Computed values

r²SCAN gives a (0 1 0)-oriented ZnMgS₂ surface [No. 62] (7.3 Å film) (remark: doubtful: the cells may differ in a second way, such as a distortion that only some of them made, so their differences needn't come from the stated change) a specific surface energy of 0.46 J/m2.
BEEF-vdW predicts that the (11-20) surface of Nb4B2SnGe [P-6m2] (8.2 Å film) (remark: doubtful: it includes the strain energy of another functional's geometry) has a specific surface energy of 2.44 J/m2.
r²SCAN gives a (0 0 1)-oriented FeHfGe surface [No. 129] (18.7 Å film) a specific surface energy of 1.12 J/m2.
r²SCAN+SOC gives a (101̄0)-oriented TiHfGe surface [No. 189] (18.2 Å film) (remark: doubtful: it includes the strain energy of another functional's geometry) a specific surface energy of 2.38 J/m2.
EAM (force field) gives a (1 0 1)-oriented Ni₂PdCo₃ surface [No. 123] (4.9 Å film) a specific surface energy of 2.01 J/m2.
MACE-MPA-0 (machine-learned potential) predicts that a (112̄0)-oriented Co₂Mn₂SiGe surface [No. 187] (7.9 Å film) has a specific surface energy of 1.78 J/m2.
WC predicts that a (112̄0)-oriented SnAgSc surface [No. 187] (7.0 Å film) (remark: doubtful: it includes the strain energy of another functional's geometry) has a specific surface energy of 1.19 J/m2.
r²SCAN gives a (1 1 0)-oriented Al₅PdCo₄ surface [No. 123] (4.0 Å film) a specific surface energy of 2.34 J/m2.